First-principles data

## *CH2CCH → *CHCCH + *H on the Ni/Si-terminated NiSi(111) facet
optB88-vdW//rev-vdW-DF2 results
remark: the same calculation in rev-vdW-DF2 missed its lab check
E_a from the adsorbed reactant: 1.28 eV

## MoSi2(10-11) surface reaction MoO2Cl2* → MoO2Cl* + Cl* (hexagonal crystal structure, Si-terminated slab)
RPBE//rev-vdW-DF2 results
E_a from the adsorbed reactant: 0.28 eV
apparent activation energy relative to the gas-phase reactant: -1.30 eV

## reaction Ni(tmeda)* → Ni(CH3N(CH3)CH2CHN(CH3)CH3)* + H* on Ni(111), tmeda: tetramethylethylenediamine
optB88-vdW//rev-vdW-DF2 results
remark: the same calculation in rev-vdW-DF2 missed its lab check; the barrier may be too low, as DFT didn't follow the whole path
E_a from the adsorbed reactant: 1.56 eV

## elementary step cyclo[CH2CH2CH2CH2CH]* → cyclo[CH2CH2CH2CHCH]* + H* over Si-terminated PtSi(011) (lattice parameters b < a < c)
rev-vdW-DF2 results
remark: this method missed its lab check
E_a from the adsorbed reactant: 1.20 eV

## the reaction HCOOH* → COOH* + H* on Rh(111) precovered with 3.0 CH2CHCH2 per nm², 1.01 nm² cell
RPBE//rev-vdW-DF2 results
remark: the reactant is unbound in this method, so this means little
E_a from the adsorbed reactant: 0.45 eV

## AlH(CH2CHCH2)* dissociation into AlH* and CH2CHCH2* on the Al/Rh-terminated RhAl(110) surface
RPBE//rev-vdW-DF2 results
E_a from the adsorbed reactant: 1.43 eV

## the reaction cyclo[C(CC)CCC(CH)CHCH]* → cyclo[C(C)CCC(CC)CHCH]* + H* on Ru(10-15)
rev-vdW-DF2 results
remark: this method missed its lab check
E_a from the adsorbed reactant: 0.84 eV

## the reaction CH2CHN* → CHCHN* + H* on Al/Ni-terminated NiAl(110)
optB88-vdW//rev-vdW-DF2 results
remark: the same calculation in rev-vdW-DF2 missed its lab check
E_a from the adsorbed reactant: 0.86 eV

## CH3CH2CH2C(a) → CH3CH2CHC(a) + H(a) on the Si-terminated (112) face of the tetragonal polymorph of WSi2
RPBE//rev-vdW-DF2 results
E_a from the adsorbed reactant: 1.13 eV

## the reaction MoF2* → MoF* + F* on Mo/N-terminated β-Mo2N(001)
optB88-vdW//rev-vdW-DF2 results
remark: the same calculation in rev-vdW-DF2 missed its lab check
E_a from the adsorbed reactant: 0.74 eV

## H loss from cyclo[CH2CH2CH2CH2CH]* to the surface, giving cyclo[CH2CH2CH2CHCH]* + H*, on N/Ti-terminated TiN(100)
rev-vdW-DF2 results
remark: this method missed its lab check
E_a from the adsorbed reactant: 1.06 eV

## AlH(CH3)Br* dissociation into AlHBr* and CH3* on the Al/Sc-terminated Al3Sc(111) surface
RPBE//rev-vdW-DF2 results
E_a from the adsorbed reactant: 0.76 eV
apparent activation energy relative to the gas-phase reactant: -0.28 eV

## the reaction SiI2N(CH3)2* → SiIN(CH3)2* + I* on Si-terminated C49-TiSi2(021) (axes a < c < b)
RPBE//rev-vdW-DF2 results
E_a from the adsorbed reactant: 0.12 eV

## reaction Mo((CH3)3CN)2(CH3NCH2)(N(CH3)2)* → Mo((CH3)3CN)2(N(CH3)2)* + CH3NCH2* on Mo(110)
optB88-vdW//rev-vdW-DF2 results
remark: the same calculation in rev-vdW-DF2 missed its lab check; the barrier may be too low, as DFT didn't follow the whole path
E_a from the adsorbed reactant: 0.51 eV

## reaction AlH(Me-amd)* → Al(Me-amd)* + H* on Al/Ir-terminated IrAl(110), Me-amd: N,N'-dimethylacetamidinate
rev-vdW-DF2 results
remark: this method missed its lab check; a bond is so stretched that an adsorbate may be little more than its pieces
E_a from the adsorbed reactant: 0.19 eV

## the reaction Ru(CH3NC(CH3)NCH2)(Me-amd)* → Ru(Me-amd)* + CH3NC(CH3)NCH2* on Al-terminated RuAl(100), Me-amd: N,N'-dimethylacetamidinate
optB88-vdW//rev-vdW-DF2 results
remark: the same calculation in rev-vdW-DF2 missed its lab check; the barrier may be far too high, as the path may not begin at the reactant's lowest pose
E_a from the adsorbed reactant: 1.28 eV

## reaction Zr(CH3)(Cp)* → Zr(CH3)* + (Cp)* on Si-terminated ZrSi2(021) (axes c < a < b)
rev-vdW-DF2 results
remark: this method missed its lab check
E_a from the adsorbed reactant: 2.14 eV

## O-O bond scission in adsorbed O2 to give 2 O* on Ir(211)
r²SCAN+rVV10//rev-vdW-DF2 results
remark: the same calculation in rev-vdW-DF2 missed its lab check; it probably has a faster way to split
E_a from the adsorbed reactant: 0.04 eV
apparent activation energy relative to the gas-phase reactant: -2.49 eV

## reaction chain-C6* → CCCCC* + C* on Al-terminated θ-CuAl2(001), chain-C6: a chain of bare carbon atoms
rev-vdW-DF2 results
remark: this method missed its lab check; the surface itself rearranges
E_a from the adsorbed reactant: 1.47 eV

## SiH2Cl2* ⟶ SiH2Cl* + Cl* at the Ni-terminated (100) facet of δ-phase Ni2Si (lattice constants b < a < c)
RPBE//rev-vdW-DF2 results
remark: it probably has a faster way to split
E_a from the adsorbed reactant: 0.69 eV
apparent activation energy relative to the gas-phase reactant: -0.33 eV

## the reaction CH2NH* → CHNH* + H* on Si-terminated NbSi2(10-12)
RPBE//rev-vdW-DF2 results
E_a from the adsorbed reactant: 0.79 eV
apparent activation energy relative to the gas-phase reactant: -0.34 eV

## CHCCH* → CHC* + CH* on Si-terminated CoSi2(111)
optB88-vdW//rev-vdW-DF2 results
remark: the same calculation in rev-vdW-DF2 missed its lab check
E_a from the adsorbed reactant: 1.32 eV

## decomposition of surface-bound CHCHCHCHCHC to CHCCHCHCHC* and H* on Ru/Si-terminated CsCl-type RuSi (110)
optB88-vdW//rev-vdW-DF2 results
remark: the same calculation in rev-vdW-DF2 missed its lab check; the barrier may be too low, as DFT didn't follow the whole path
E_a from the adsorbed reactant: 0.96 eV

## the reaction SiBr3I* → SiBr3* + I* on Si-terminated TaSi2(10-12)
RPBE//rev-vdW-DF2 results
remark: the reactant is unbound in this method, so this means little
E_a from the adsorbed reactant: 0.29 eV

## reaction cyclo[C(CH2CH3)(SiCl)CHCHCHCH]* → cyclo[C(CH2CH3)(Si)CHCHCHCH]* + Cl* on Si-terminated NiSi2(111)
r²SCAN+rVV10//rev-vdW-DF2 results
remark: the same calculation in rev-vdW-DF2 missed its lab check
E_a from the adsorbed reactant: 1.12 eV

## SiH3CH3* dissociation to SiH2CH3* + H* over Si-terminated HfSi(210) (lattice constants b < c < a)
RPBE//rev-vdW-DF2 results
E_a from the adsorbed reactant: 0.20 eV
apparent activation energy relative to the gas-phase reactant: -0.29 eV

## the reaction Ta(NH)Cl5* → Ta(NH)Cl4* + Cl* on N-terminated ε-TaN(10-11)
RPBE//rev-vdW-DF2 results
E_a from the adsorbed reactant: 0.00 eV

## splitting of adsorbed CO into adsorbed carbon and adsorbed O on Si-terminated Mo3Si(110)
r²SCAN+rVV10//rev-vdW-DF2 results
remark: the same calculation in rev-vdW-DF2 missed its lab check; a much lower path may exist
E_a from the adsorbed reactant: 2.09 eV
apparent activation energy relative to the gas-phase reactant: 0.37 eV

## Rh(CO)2 dissociation into Rh(CO) and CO on the Si-terminated (011) surface of MnP-type RhSi (lattice axes b < a < c)
rev-vdW-DF2 results
remark: this method missed its lab check
E_a from the adsorbed reactant: 0.96 eV

## splitting of CH2NH2* into co-products CH2* and NH2* on the (111) face of copper
optB88-vdW//rev-vdW-DF2 results
remark: the same calculation in rev-vdW-DF2 missed its lab check
E_a from the adsorbed reactant: 1.40 eV